Computed values

DFT (PBEsol) gives a neutral Pd-on-Ni antisite (site 2 of 4) in CoPd2Ni9 [P4/mmm] (48-atom cell) a density of states within about 0.4 eV of the Fermi level of 1.414 states/eV per atom, a spin polarisation near the Fermi level of -62.78 %, a net spin moment of the cell of 32.68 μB and a largest spin moment on one atom of 1.829 μB.
v2-sregTM gives HfNbTi2O8 [Pmm2, no. 25] a density of states within about 0.4 eV of the Fermi level of 0.451 states/eV per atom.
vdW-DF2 gives the point defect Nb_Ta (site 2 of 2) in TaZn3 [P6_3/mmc, no. 194] (substituted fraction x = 1/12) a density of states within about 0.4 eV of the Fermi level of 0.364 states/eV per atom.
HSE06 hybrid DFT gives Li substituting for Zn in Y5Zn2Bi [I4/mcm] (1 in 8) a density of states within about 0.4 eV of the Fermi level of 0.628 states/eV per atom.
DFT (PBEsol) gives the neutral point defect Va_Pd (site 1 of 2) in CaPd6In6 [C2/m, no. 12] (simulation box of 26 atoms) a density of states within about 0.4 eV of the Fermi level of 0.461 states/eV per atom.
WC gives Zr6NiCl15 [Im-3m, no. 229] a density of states within about 0.4 eV of the Fermi level of 0.357 states/eV per atom.
r²SCAN+SOC gives YCuSi [P6_3/mmc, no. 194] a density of states within about 0.4 eV of the Fermi level of 0.415 states/eV per atom.
HSE06 hybrid DFT predicts that Au5Sn2Sb2 [C2/m, no. 12] has a density of states within about 0.4 eV of the Fermi level of 0.329 states/eV per atom.
r2SCAN meta-GGA gives Ga substituting for Sn in La6Sn2NO [Fm-3m] (1 in 8) a density of states within about 0.4 eV of the Fermi level of 0.704 states/eV per atom.
DFT (PBEsol) predicts that the point defect Li_Ca in Ca2RuZn3 [R-3m, no. 166] (substituted fraction x = 1/8) has a density of states within about 0.4 eV of the Fermi level of 0.448 states/eV per atom.
rev-vdW-DF2 predicts that the point defect Ca_Zr in CdI2-type zirconium ditelluride (substituted fraction x = 1/9) (remark: doubtful) has a density of states within about 0.4 eV of the Fermi level of 0.317 states/eV per atom.
DFT (PBEsol) gives the neutral point defect Va_Zr in ScHf2ZrN4 [P2/m, no. 10] (simulation box of 32 atoms) a density of states within about 0.4 eV of the Fermi level of 0.229 states/eV per atom.
r²SCAN+SOC gives the point defect Au_Rh (site 1 of 3) in Sr2Rh4AgSb3 [P-4m2, no. 115] (substituted fraction x = 1/16) a density of states within about 0.4 eV of the Fermi level of 0.637 states/eV per atom.
HSE06 hybrid DFT gives Ti4C2PSe [P-6m2, no. 187] a density of states within about 0.4 eV of the Fermi level of 0.310 states/eV per atom.
DFT (PBEsol) gives the point defect Au_Li in Li3BaNb4O12 [Im-3, no. 204] (substituted fraction x = 1/6) a density of states within about 0.4 eV of the Fermi level of 0.144 states/eV per atom.
DFT (PBEsol) gives a neutral S vacancy in NiAsS [P213] (24-atom cell) a density of states within about 0.4 eV of the Fermi level of 0.476 states/eV per atom.